vdW-DF-cx run on HgZnSeTe (R3m), uniaxial strain ∥ [11-20]: +2% (remark: without LO-TO splitting) finished: highest zone-center phonon frequency = 208 cm⁻¹
PET-OMat-S (machine-learned potential) run on FeI3O9 (P63) (remark: not the ground state) finished: volume = 15.7 Å³ per atom